Simulation summary

- B5C2N5 in P-1: r2SCAN magnetization M 0.00 μ_B/atom
- TlLa2SbO6 in P21/c: HSE06 computed energy band gap 4.08 eV
- LaIr2Al9 in P6/mmm: r2SCAN incompressibility 102 GPa
- CaScIr in P4/nmm: r2SCAN rigidity modulus 27 GPa, elastic modulus 71 GPa